{"formula": "tetragonal Pt5Al", "sg": "P4/mmm", "xc": "EAM (force field)", "lowest q = 0 optical phonon frequency ν_opt (minus sign if imaginary) [cm^-1]": 45.83}